Calculated properties

TASK predicts that S-decorated O vacancy near the interface of amorphous HfO2 on amorphous In2O3 (z = 1.0 Å into amorphous HfO2, with z = 0 at interface 1) (remark: one site in one model; shallow levels aren't counted) has a stable charge state q at E_F = E_V (amorphous In2O3) of 4 e and an equilibrium defect charge in the n-type limit, E_F = E_C of amorphous In2O3 of 0.00 e.